Within r2SCAN meta-GGA, monoclinic Cd3I5 in C2/m (temperature: 300, carriers: holes, doping: 19) is found to have an AMSET-calculated p-type mobility at 300 K along the axis with the second-highest mobility of 0.0 cm²/(V s), a relative contribution of polar optical phonons to hole scattering in the pure crystal at 300 K of 83 %, a 1/τ_POP (holes, pure crystal, 300 K) of 735.0 per ps, a hole mobility at p = 10¹⁹ cm⁻³ and 300 K (AMSET) of 0.0 cm²/(V s), an AMSET electrical conductivity at 300 K for a hole concentration of 10¹⁹ cm⁻³ of 1 S/cm and a maximum p-type power factor along the best axis at 300 K from AMSET of 2.6 μW/(cm K²). Within r2SCAN meta-GGA, B1 calcium selenide (temperature: 300, carriers: holes, doping: 19) is found to have an AMSET-calculated p-type mobility at 300 K along the axis with the second-highest mobility of 25 cm²/(V s), a relative contribution of polar optical phonons to hole scattering in the pure crystal at 300 K of 98 %, a 1/τ_POP (holes, pure crystal, 300 K) of 103.2 per ps, a hole mobility at p = 10¹⁹ cm⁻³ and 300 K (AMSET) of 44 cm²/(V s), an AMSET electrical conductivity at 300 K for a hole concentration of 10¹⁹ cm⁻³ of 71 S/cm and a maximum p-type power factor along the best axis at 300 K from AMSET of 13.9 μW/(cm K²).